We ran PBEsol+DMFT on the Si<sub>Ni</sub> defect in O1-nickel dioxide (P-3m1, trigonal) (1 in every 9 substituted) and found that its maximum long-time d-shell magnetic moment in the paramagnetic phase is 0.000 μ_B and its maximum equal-time d-shell moment is 1.194 μ_B. We ran DFT-HSE06 on tetragonal TaW<sub>5</sub>Mo<sub>4</sub>(110) surface (P4/mmm, tetragonal) (6.7 Å thick layer) (remark: doubtful: it includes the strain energy of another functional's geometry) and found that its surface energy γ is 3.6 J/m2. We ran DFT-HSE06 on rhombohedral Na<sub>3</sub>LuCl<sub>6</sub>(10-10) surface (R-3, rhombohedral) (8.1 Å thick layer) and found that its E<sub>vac</sub> − E<sub>VBM</sub> is 7.9 eV. When the neutral V<sub>N</sub> defect (site 2 of 6) in monoclinic AlB<sub>2</sub>N<sub>3</sub> (Pm, monoclinic) (supercell of 48 atoms) is calculated with MGGAC, the total magnetic moment per cell is 0.995 μ_B and the maximum local spin moment is 0.182 μ_B. When the B<sub>C</sub> defect (site 1 of 2) in monoclinic ZrTi<sub>5</sub>C<sub>6</sub> (C2/m, monoclinic) (1 in every 18 substituted) is calculated with DFT-HSE06, the energy of substitution is 1.3 eV. We ran DFT-PBEsol on the neutral Hf<sub>Zr</sub> defect (site 1 of 2) in rhombohedral HfZr<sub>2</sub>MoC<sub>4</sub> (R3m, rhombohedral) (32-atom cell, μ<sub>i</sub> = μ<sub>i</sub>(pure element)) (remark: doubtful: the cell's symmetry or starting geometry may have kept it from a lower structure) and found that its formation energy E<sub>f</sub> is -0.2 eV. When the Ga<sub>Si</sub> defect in zircon-type ZrSiO<sub>4</sub> (1 in every 6 substituted) is calculated with DFT-r2SCAN, the lattice parameter a is 6.637 Å, the c lattice constant is 6.083 Å, the ⟨d⟩ from the doped site to its 4 NNs is 1.793 Å and the change in cell volume per atom is 1.973 %. We ran HISS on a thin film exposing the (10-10) face of WTi<sub>2</sub>O<sub>6</sub> (thickness ≈ 13 Å, indices referred to the ordered cell, Mo substituted for the outermost Ti) and found that its calculated E<sub>g</sub> is 0.0 eV. When the Zn<sub>Ir</sub> defect (site 2 of 3) in tetragonal Ir<sub>3</sub>Co<sub>4</sub>Pt (P4mm, tetragonal) (8.33% Zn substitution) is calculated with DFT-r2SCAN, the density of states N(E) averaged over approximately E<sub>F</sub> ± 0.4 eV is 1.026 states/eV per atom, the spin polarisation of the electronic states near the Fermi level is -32.25 %, the total magnetic moment per cell is 38.86 μ_B and the maximum local spin moment is 2.110 μ_B. We ran DFT-HSE06 on tetragonal SrY<sub>4</sub>Rh<sub>5</sub>(110) surface (P4/mmm, tetragonal) (7.2 Å thick layer) and found that its calculated E<sub>g</sub> is 0.0 eV. We ran DFT-HSE06 on a neutral As vacancy (site 5 of 5) in Mo4P3As5 (Cm) (36-atom cell) and found that its density of states N(E) averaged over approximately E<sub>F</sub> ± 0.4 eV is 0.299 states/eV per atom. When orthorhombic ordered PtGe<sub>0.5</sub>Si<sub>0.5</sub> (Pmc2<sub>1</sub>, orthorhombic) is calculated with DFT-PBEsol, the K<sub>0</sub> is 179 GPa. We ran GFN1-xTB (tight binding) on the neutral Ge<sub>i</sub> defect in orthorhombic GeSi<sub>8</sub>C (Imm2, orthorhombic) (supercell of 50 atoms) and found that its density of states N(E) averaged over approximately E<sub>F</sub> ± 0.4 eV is 0.074 states/eV per atom. When cubic PtPdCu<sub>2</sub> (Fm-3m, cubic) is calculated with DFT-HSE06 (remark: doubtful: it includes the strain energy of another functional's geometry), the heat of formation is -0.2 eV atom⁻¹. When the neutral V<sub>P</sub> defect (3-fold site) in hexagonal Sc<sub>2</sub>Ni<sub>12</sub>P<sub>7</sub> (P-6, hexagonal) (42-atom cell, μ<sub>i</sub> = μ<sub>i</sub>(pure element)) is calculated with SevenNet-0 (machine-learned potential), the formation energy E<sub>f</sub> is 1.3 eV. When hexagonal YPdZn(10-10) surface (P-62m, hexagonal) (6.2 Å thick layer) is calculated with DFT-PBEsol, the E<sub>vac</sub> − E<sub>F</sub> is 3.3 eV. When orthorhombic MnFe<sub>6</sub>Ga<sub>6</sub> (Immm, orthorhombic) is calculated with DFT-HSE06, the density of states N(E) averaged over approximately E<sub>F</sub> ± 0.4 eV is 0.287 states/eV per atom, the spin polarisation of the electronic states near the Fermi level is -42.55 % and the maximum local spin moment is 4.141 μ_B. When monoclinic Ag<sub>4</sub>Al<sub>7</sub>(001) surface (C2/m, monoclinic) (19.7 Å thick layer) is calculated with BEEF-vdW, the density of states N(E) averaged over approximately E<sub>F</sub> ± 0.2 eV is 0.331 states/eV per atom. We ran DFT-PBEsol on monoclinic HgAlGaSe<sub>2</sub> (C2/m, monoclinic) (remark: doubtful) and found that its effective mass of electrons is 0.26 m0. When the (11-20) surface of Ag2Al7 (P-31m) (5.1 Å film) is calculated with optB88-vdW, the E<sub>vac</sub> − E<sub>F</sub> is 4.1 eV. When tetragonal Co<sub>2</sub>NiAg(110) surface (P4mm, tetragonal) (7.3 Å thick layer) is calculated with EAM (force field), the surface energy γ is 1.5 J/m2. When the neutral H<sub>i</sub> defect in orthorhombic Cs<sub>5</sub>Nb<sub>2</sub>S<sub>4</sub>Br<sub>9</sub> (Immm, orthorhombic) (supercell of 40 atoms) is calculated with DFT-HSE06, the calculated largest spacing between adjacent energy levels near the Fermi level is 1.219 eV, the calculated E<sub>LUMO</sub> − E<sub>HOMO</sub> is 1.144 eV, the total magnetic moment per cell is 1 μ_B and the maximum local spin moment is 0.450 μ_B. When Ti substituting for Zr in Hf3Zr3FeBi2 (P31m) (1 in 9) is calculated with r²SCAN+SOC (remark: doubtful: it includes the strain energy of another functional's geometry), the energy of substitution is 0.3 eV. We ran DFT-r2SCAN on orthorhombic BeZn<sub>2</sub>Te<sub>3</sub>(100) surface (Imm2, orthorhombic) (4.2 Å thick layer) and found that its calculated E<sub>g</sub> is 2.9 eV.